When In₃GaS₆ (indium gallium sulfide) [R3] is calculated with PBE, the density is 4.615 g/cm³, the mean distance to the nearest neighbour is 2.526 Å, the lattice constant a is 6.553 Å, the lattice constant c is 17.61 Å, the mean distance from In to its 6 nearest neighbours is 2.659 Å and the mean distance from Ga to its 6 nearest neighbours is 2.516 Å.
We ran PBE on CsKPdBr₄ (cesium potassium palladium bromide) [Pmmm] and found that its density is 3.509 g/cm³, its mean distance to the nearest neighbour is 2.802 Å, its lattice constant a is 4.663 Å, its lattice constant b is 7.509 Å, its lattice constant c is 8.082 Å and its mean distance from K to its 8 nearest neighbours is 3.519 Å.
We ran PBEsol on In₃GaPSb₂As [Pmm2] and found that its density is 5.448 g/cm³, its mean distance to the nearest neighbour is 2.578 Å, its lattice constant a is 4.331 Å, its lattice constant b is 8.725 Å, its lattice constant c is 6.159 Å and its mean distance from As to its 4 nearest neighbours is 2.605 Å.
When Fe2CoPt2Mn3 [C2/m] is calculated with PBE, the density is 11.11 g/cm³, the mean distance to the nearest neighbour is 2.596 Å, the lattice constant a is 9.202 Å, the lattice constant b is 5.369 Å, the lattice constant c is 5.192 Å and the β of the conventional cell is 122.2 °.
We ran r2SCAN on Ca₂As₅P [Cm] and found that its density is 4.395 g/cm³, its mean distance to the nearest neighbour is 2.525 Å, its lattice constant a is 9.048 Å, its lattice constant b is 7.566 Å, its lattice constant c is 5.808 Å and its β of the conventional cell is 112.6 °.
When GaAlIn₃Sb₅ (gallium aluminum indium antimonide) [Cm] is calculated with r2SCAN, the density is 5.335 g/cm³, the mean distance to the nearest neighbour is 2.720 Å, the lattice constant a is 23.48 Å, the lattice constant b is 4.521 Å, the lattice constant c is 6.401 Å and the β of the conventional cell is 105.8 °.
When vacancy-ordered double perovskite Cs₂ZrCl₆ is calculated with r2SCAN, the density is 3.261 g/cm³, the mean distance to the nearest neighbour is 2.754 Å, the lattice constant a is 10.51 Å and the mean distance from Cs to its 12 nearest neighbours is 3.718 Å. When it is measured, the density is 3.33 g/cm³ (cubic) and a = 10.407 Å (cubic).
When Hf₃ZrTi₂N₆ (hafnium zirconium titanium nitride) [Pm] is calculated with PBEsol, the density is 10.34 g/cm³, the mean distance to the nearest neighbour is 2.177 Å, the lattice constant a is 5.409 Å, the lattice constant b is 3.131 Å, the lattice constant c is 7.650 Å and the β of the conventional cell is 90.15 °.
When BaSrHfZrO₆ [Pmmm] is calculated with PBE, the density is 6.678 g/cm³, the mean distance to the nearest neighbour is 2.260 Å, the lattice constant a is 4.186 Å, the lattice constant b is 5.922 Å, the lattice constant c is 5.925 Å and the mean distance from Ba to its 12 nearest neighbours is 2.973 Å.
When Sn2AsP [P4/mmm] is calculated with PBEsol, the density is 6.430 g/cm³, the mean distance to the nearest neighbour is 2.809 Å, the mean distance from P to its 6 nearest neighbours is 2.809 Å and the mean distance from As to its 6 nearest neighbours is 2.809 Å.
When Cs₂NaLiSiO₄ [P1] is calculated with PBE, the density is 3.983 g/cm³, the mean distance to the nearest neighbour is 2.067 Å, the lattice constant a is 5.884 Å, the lattice constant b is 6.047 Å, the lattice constant c is 9.336 Å and the mean distance from Li to its 4 nearest neighbours is 2.090 Å.
When Th₄AsP₃Te₄ [I4̄2m] is calculated with r2SCAN, the density is 8.259 g/cm³, the mean distance to the nearest neighbour is 3.049 Å, the lattice constant a is 6.073 Å, the lattice constant c is 17.51 Å, the mean distance from As to its 8 nearest neighbours is 3.013 Å and the mean distance from P to its 8 nearest neighbours is 2.992 Å.
We ran PBEsol on In₃Ga₂Al₃N₈ (indium gallium aluminum nitride) [Cm] and found that its density is 5.641 g/cm³, its mean distance to the nearest neighbour is 1.948 Å, its lattice constant a is 21.50 Å, its lattice constant b is 3.267 Å, its lattice constant c is 5.693 Å and its β of the conventional cell is 94.71 °.
When Ga₄AlPN₄ [Imm2] is calculated with PBE, the density is 4.975 g/cm³, the mean distance to the nearest neighbour is 1.992 Å, the lattice constant a is 3.338 Å, the lattice constant b is 16.74 Å, the lattice constant c is 4.693 Å and the mean distance from P to its 4 nearest neighbours is 2.283 Å.
We ran PBE on CoPd₃N (cobalt palladium nitride) [P4/mmm] and found that its density is 9.971 g/cm³, its mean distance to the nearest neighbour is 2.133 Å, its mean distance from Co to its 2 nearest neighbours is 1.817 Å and its mean distance from Pd to its 2 nearest neighbours is 2.344 Å.
We ran PBE on Pd₄Te₃S₅ [R3] and found that its density is 6.661 g/cm³, its mean distance to the nearest neighbour is 2.485 Å, its lattice constant a is 8.567 Å, its lattice constant c is 11.40 Å and its mean distance from S to its 4 nearest neighbours is 2.592 Å.